First-principles data

Formula  Space group  Functional  Computed bandgap energy [eV]
TaW2B2C  Cmmm, no. 65  DFT (r2SCAN)  0.00